Calculated properties

At the r²SCAN+rVV10 level, monoclinic C3H7NO2S in P2_1/c shows a d_NN(H–N) of 1.04 Å, a d_NN(C–H) of 1.09 Å, a d_NN(C–O) of 1.25 Å and a d_NN(H–S) of 1.35 Å.
According to r²SCAN+rVV10, triclinic C12H8Cl3NO2S in P-1 has a d_NN(H–N) of 1.02 Å, a d_NN(C–H) of 1.08 Å, a closest C–C contact distance of 1.38 Å, a d_NN(O–S) of 1.43 Å and a d_NN(C–Cl) of 1.73 Å.
According to r2SCAN, cubic MgWFe4 in F-43m has a closest Fe–Fe contact distance of 2.39 Å, a d_NN(Mg–Fe) of 2.81 Å and a d_NN(W–Fe) of 2.82 Å.
At the r²SCAN+rVV10 level, triclinic C12H10Br3N3O2 in P-1 shows a d_NN(C–Br) of 1.89 Å and a d_NN(H–Br) of 2.27 Å.
At the r2SCAN level, Hf4NbPd3 in P4/mmm shows a d_NN(Hf–Pd) of 2.87 Å and a d_NN(Hf–Nb) of 2.93 Å.
At the r2SCAN level, cubic SrYB12 in Fm-3m shows a closest B–B contact distance of 1.66 Å, a d_NN(Sr–B) of 3.04 Å and a d_NN(Y–B) of 3.04 Å.
At the r2SCAN level, tetragonal Mn3Pd12Sb in P4/mmm shows a d_NN(Mn–Pd) of 2.75 Å, a closest Pd–Pd contact distance of 2.75 Å and a d_NN(Pd–Sb) of 2.79 Å.
At the r2SCAN level, orthorhombic CrCo2Pd6 in Fmmm shows a d_NN(Co–Pd) of 2.60 Å and a d_NN(Cr–Pd) of 2.64 Å.
At the r²SCAN+rVV10 level, monoclinic Na3YPa2Te6 in C2/m shows a d_NN(Y–Te) of 3.09 Å, a d_NN(Pa–Te) of 3.13 Å and a d_NN(Na–Te) of 3.18 Å.
According to r²SCAN+rVV10, WO2Cl2 in Pmc21 has a d_NN(W–O) of 1.75 Å and a d_NN(W–Cl) of 2.30 Å.
At the r2SCAN level, Ti2VCuN in P4/mmm shows a d_NN(V–N) of 1.95 Å, a d_NN(Ti–N) of 2.04 Å and a d_NN(Ti–Cu) of 2.82 Å.
At the r2SCAN level, GeTaS2 in P63/mmc shows a d_NN(Ta–S) of 2.46 Å and a d_NN(Ge–S) of 2.64 Å.